r2SCAN+rVV10 predicts that the reaction In-O + NH3 → In-NH2 + H-O of one molecule with one In-O bond in amorphous-phase InGaZnO4 (reaction at one typical 2.19 Å bond, where the attacked In has 6 O ligands and the departing O binds 4 In at 108°, 112° and 139° to that bond) (remark: barely checked against measurements; a learned potential made the glass; probably about 0.2 eV too low, to judge by coupled cluster on molecules; the search is unsure in glasses with a metal; the attacked bond doesn't fully break) has an E(TS) − E(free molecule) − E(empty glass) of 2.23 eV and an activation barrier ΔE‡ referenced to the molecule's most stable precursor state at the bond of 1.13 eV. ωB97M-V//r2SCAN+rVV10 gives the ligand transfer F* + AlCl(CH3)2 → Cl* + AlF(CH3)2, which hands Cl to a top Mg atom (originally bonded to 5 F) on MgF2(110) surface (1.58 nm² surface cell) (remark: not checked against measurements) an adsorption energy E_ads prior to reaction, with negative values for exothermic adsorption of -1.91 eV. optB86b-vdW on r2SCAN geometries predicts that magnesium diffusing by the vacancy mechanism in MoN [Pnma] (substituting for Mo, with an Mo vacancy partner, cell setting b < c < a, rich conditions bounded by the elemental phases or by spontaneous vacancy formation, other compounds neglected) (remark: the same calculation in r2SCAN missed its lab check; the perfect host can distort, which makes this less sure; a structure wasn't relaxed in its final electronic state; diffusion in real samples may be far faster) has an activation energy of diffusion with equilibrium vacancies, Mo-rich of 3.86 eV and an activation energy of diffusion with equilibrium vacancies, N-rich of 2.79 eV. r2SCAN ΔSCF on r2SCAN+rVV10 geometries gives a C atom (in C10H10O3Sc; bonded to H and 2 C; C-C 1.35 to 1.47 Å) of the adsorbed product of the step O-Sc(C5H5)2* + O3 → O-Sc(C5H5)(C5H5O3)* (earlier: ScCp3 binds at O-H and loses Cp as CpH) on silanol-terminated SiO2 (α-cristobalite, (101) face) with 4.9 single ≡Si–OH sites per nm² (surface concentration Γ = 0.61 nm⁻²) (remark: not checked against measurements; the product may have lower forms) a core-level C 1s binding-energy shift (relative to C bonded to H, 2 C and Sc in gaseous ScCp3) of 0.28 eV, an initial-state part of the C 1s shift (relative to C bonded to H, 2 C and Sc in gaseous ScCp3) of 0.57 eV and a final-state (screening) part of the C 1s shift (relative to C bonded to H, 2 C and Sc in gaseous ScCp3) of -0.29 eV. optB88-vdW//rev-vdW-DF2 gives the reaction Ni(PF3)4(g) + SiH3Cl(g) → NiSi(s) + 4 PF3(g) + H2(g) + HCl(g) (remark: this method missed its lab check, putting depositions too far uphill) an electronic energy of reaction of 1.65 eV, a Δ_rG at 200 °C, p_i = 1 bar for every gas of -1.44 eV, a Δ_rG at 300 °C, p_i = 1 bar for every gas of -2.02 eV and a Δ_rG at 400 °C, p_i = 1 bar for every gas of -2.59 eV. PBEsol ΔSCF on r2SCAN+rVV10 geometries predicts that an In atom (in CH3In; bonded to C, and to 3 Pd of the surface) of reacted InMe3 (split into CH3In (on Pd) and 2 × CH3 (on Pd)) on clean Pd(111) (surface concentration Γ = 0.95 nm⁻²) (remark: its lab check passed, but had no case like this; its calibration, in a metal, may not carry over; other products may be lower) has a binding energy of the In 3d5/2 photoemission line (zero at the Fermi level, calibrated using one measured line) of 443.83 eV. PBE0-D3(BJ)//ωB97X-D3(BJ) gives the gas-phase dissociative ionization e⁻ + CrO2(OH)(OtBu) → CrO(OH)(OtBu)⁺ + O + 2 e⁻ (remark: not checked against measurements; the double hybrid and the other functionals disagree) a thermodynamic energy threshold E_thr at 0 K of 12.60 eV. r2SCAN-D4/SMD//B3LYP-D4 predicts that acid hydrolysis of the Ga–O bond in the Ga2O3 cluster model Ga(OH)F(H2O)-OGa(OH)2(H2O) by aqueous H3O⁺ (3 extra explicit H2O, [etchant] = 1 M, hydrolysis pathway) (remark: this method missed its lab check; includes the metal's uptake of water; the metal may hold too few waters; forms with a further bridge, which can be much lower, were left out) has a ΔG(separated reactants → reactant complex) at 25 °C of -43.5 kJ mol⁻¹, an activation free energy ΔG‡ for breaking the Ga-O bond at 25 °C (referenced to infinitely separated reactants) of 5.3 kJ mol⁻¹ and a free energy of the product complex with respect to the isolated reactants at 25 °C of -34.1 kJ mol⁻¹. transition-state theory with Eckart tunneling on ωB97M-V//ωB97X-D3(BJ) gives the gas-phase reaction Al(CH3O)2(CH3) + CH3OH → Al(CH3O)3 + CH4 (remark: this method missed its lab check on rates; overstated, as the saddle lies below the reactants) a log10 per-collision reaction probability (HPL, 100 °C) of -4.2, a log10 per-collision reaction probability (HPL, 200 °C) of -4.4, a log10 per-collision reaction probability (HPL, 300 °C) of -4.5 and a log10 per-collision reaction probability (HPL, 400 °C) of -4.6. r2SCAN+rVV10 predicts that the etch step Cl(g) → Cl (on its neighbour Si), with none of the surface's bonds parted (the first reaction of Cl• near the Si-Si back bond of (*GeCl)(*Si)2SiCl) on Si0.5Ge0.5(100)-(2×1), with one Cl on each dimer atom (near the site: one Si atom starts bonded to Si at 2.35, Ge at 2.38, Ge at 2.40, Ge at 2.40 Å, 1.22 nm² cell) (remark: its electronic state is in doubt; one random arrangement of the alloy; the etchant has already bound at the start; the saddle may be that of another motion) has a Si-Cl separation at the saddle point (bond formed in the reaction) of 2.74 angstrom and a lower limit of the imaginary vibrational frequency at the transition state of 21 cm-1. PBEsol predicts that Ba/W co-substituted Pca2₁ HfO2 (Ba on 6.25% of cation sites, W on 6.25% of cation sites) (zero stress, one Hf28Ba2W2O64 SQS supercell, coherent switching path through the t-phase) (remark: the same calculation in r2SCAN+rVV10 missed its lab check; real films switch at far lower fields) has an intrinsic coercive field from the maximum slope of the switching path, forward of 6.1 MV/cm and an intrinsic switching field from the maximum slope of the energy path, backward of 6.8 MV/cm. DD-PBE0 on HSE06 geometries predicts that Mn on Ga's site next to a vacancy of Ga in wurtzite GaN [P63mc] (charge +2, spin 5/2, about Cs symmetry, nucleus: Ga with 4 N at 1.93 to 1.95 Å, 5.17 Å from the atom with the most spin) (remark: a state with opposed spins is lower; the ground state is unsure) has a C_Q(⁶⁹Ga) of 11.0 MHz and a Voronoi atomic spin population ρ of -0.004 electrons. r²SCAN gives a Zn atom (bonded to 4 O; 3.72 Å from the defect) at an O vacancy holding two H (charge 0; as two H on metals; the missing O was bonded to 4 Zn; nearest metals Zn at 1.6 Å, Zn at 2.1 Å, Zn at 2.1 Å, Zn at 2.7 Å and Zn at 3.5 Å) in amorphous gallium-zinc oxide (1:5 Ga:Zn) (remark: not checked against measurements; a learned potential made the glass; includes a lasting rearrangement of the glass; with the core hole its sign may differ) a Zn 1s binding energy shift in the initial-state approximation, relative to the Zn mean in the pristine film of 0.40 eV and an initial-state Zn 1s core-level shift (CLS) from the same atom's binding energy in the pristine structure of 0.11 eV. rev-vdW-DF2 gives the elementary step cyclo[CH2CHCHCHCHCHCHCH]* → cyclo[CHCHCHCHCHCHCHCH]* + H* on η2-phase CuAl(001) with mixed Al/Cu termination (lattice setting b < c < a) (remark: not checked against measurements) a reaction energy with each species adsorbed separately of -0.14 eV. r2SCAN-D4/SMD//B3LYP-D4 gives NH3-assisted hydrolysis of the Si–O bond in the SiO2 cluster model Si(OSiH3)3-OH in aqueous solution (3 extra explicit H2O, [etchant] = 1 M, associative pathway) (remark: this method missed its lab check; in ωB97M-V/SMD it lies below a neighboring minimum, so is no barrier from that side) a free energy of the hydrogen-transfer transition state TS2 with respect to the isolated reactants at 25 °C of 34.5 kJ mol⁻¹. r2SCAN ΔSCF on HSE06 geometries predicts that an N atom (bonded to 3 Si at 1.67 to 1.75 Å; bonded to the added Si; 6.4 Å into the amorphous Si3N4 from the other interface) at interstitial Si (charge +2; 6.8 Å into the amorphous Si3N4 from the interface) in a stack of layer of SiO2 on top of Si3N4 (remark: atoms' shifts narrowly missed their lab check; one small model of the interface; includes a wider rearrangement of the stack; a bond of the stack has broken; not converged with the cell's size) has a N 1s core-electron binding energy shift (ΔCEBE), zeroed at the interior average of the amorphous Si3N4 film without the defect of 0.57 eV.